DFT results

Crystal & Symmetry & System & Method & Remark & Result & measured \\
\hline
ordered W$_{0.75}$Mo$_{0.25}$O$_{3}$ & I4mm & at 3 GPa & RPBE & doubtful: the gap is so narrow that the bands may be inverted & reciprocal of the direction-averaged inverse hole effective mass 1.638 m0 & - \\
Ti2Si3C5 & P3m1 & +1% uniaxial strain along [0001] & PBE & doubtful & reciprocal of the direction-averaged inverse hole effective mass 0.846 m0 & - \\
ordered In$_{0.25}$Sc$_{0.5}$Al$_{0.25}$N & P$\bar{4}$m2 & - & LDA & - & reciprocal of the direction-averaged inverse hole effective mass 5.334 m0 & - \\
CdSnO$_{2}$ & P4mm & - & PBEsol+D3 & - & reciprocal of the direction-averaged inverse hole effective mass 0.708 m0 & - \\
ordered InSe$_{0.5}$S$_{0.5}$ & P$\bar{6}$m2 & +0.8% (0001) biaxial strain & PBE+D3 & doubtful: the gap is so narrow that the bands may be inverted & reciprocal of the direction-averaged inverse hole effective mass 0.102 m0 & - \\
C & Fd-3m & -2% biaxial strain in the (001) plane & LDA (VWN) & - & reciprocal of the direction-averaged inverse hole effective mass 0.337 m0 & unstrained C (diamond, Fd-3m): hole mass = 0.75 m_e (300 K, density-of-states) \\
SrCaTi2O6 & I4mm & - & r2SCAN & doubtful & reciprocal of the direction-averaged inverse hole effective mass 1.227 m0 & - \\
SnMgO$_{2}$ & Imma & under uniaxial strain of -3.6% in the [010] direction & r²SCAN+D3(BJ) & doubtful & reciprocal of the direction-averaged inverse hole effective mass 0.936 m0 & - \\
Hf$_{2}$LaNaO$_{6}$ & Imm2 & - & PBEsol & doubtful & reciprocal of the direction-averaged inverse hole effective mass 1.874 m0 & - \\
GeTe & - & ultrathin sheet, ε$_{biax}$ = +3% in plane & PBEsol & - & reciprocal of the direction-averaged inverse hole effective mass 0.181 m0; strain energy E$_{s}$ 14.70 meV/atom; mean in-plane 2D stress (positive = tensile) 1.627 N/m & - \\
ScGe$_{2}$SbSe$_{5}$ & P3m1 & - & rev-vdW-DF2 & - & reciprocal of the direction-averaged inverse hole effective mass 0.805 m0 & - \\
ordered Sn$_{1.5}$Ge$_{0.5}$SiN$_{4}$ & Pm & +2% (100) biaxial strain & PBE & doubtful & reciprocal of the direction-averaged inverse hole effective mass 1.738 m0 & - \\
TaIrO4 & P21/c & at 20 GPa & r2SCAN & doubtful & reciprocal of the direction-averaged inverse hole effective mass 1.086 m0 & - \\
La$_{3}$Si$_{2}$N$_{3}$O$_{4}$ & Immm & +2.25% equibiaxial strain in (001), other strain components zero & PBE & - & reciprocal of the direction-averaged inverse hole effective mass 0.960 m0; strain energy E$_{s}$ 16.31 meV/atom; mean in-plane stress σ$_{∥}$ (positive = tensile) 9.148 GPa & - \\
Zr$_{3}$PbO$_{4}$F$_{6}$ & Fm$\bar{3}$m & at 12 GPa & PBEsol & - & reciprocal of the direction-averaged inverse hole effective mass 0.808 m0 & - \\
glaserite K$_{1.5}$Na$_{0.5}$SO$_{4}$ & - & +2.4% (10$\bar{1}$0) biaxial strain & rSCAN & doubtful & reciprocal of the direction-averaged inverse hole effective mass 4.465 m0 & - \\